Simulation summary

formula	system	method	remark	adsorbate binding energy Eb (more negative = stronger binding) [eV]
SiF2 on the (101) face of low-cristobalite SiO2 bearing 4.9 single silanol groups per nm²	not dissociated, surface concentration 0.61E14 cm-2	r2SCAN+rVV10	this method missed its lab check; at best metastable, as a reacted form is lower in r2SCAN+rVV10	-0.80
TiI4 adsorbed on hydroxylated monoclinic HfO2(-111), with 2.3 terminal OH and 2.3 bridging OH per nm²	coverage 0.76 per nm², intact	RPBE-D3//r2SCAN+rVV10	not checked against measurements; a bond of the surface opens	-2.04
Sn(acac)2 adsorbed on α-Al2O3(0001), hydroxylated to 15.3 bridging OH per nm²	not dissociated, surface concentration 0.73E14 cm-2	ωB97M-V//r2SCAN+rVV10	not checked against measurements	-1.52
SiMeCl3 adsorbed on Si(100)-(2×1), with one H on each dimer atom	not dissociated, surface concentration 0.85E14 cm-2	r2SCAN+rVV10	not checked against measurements	-0.31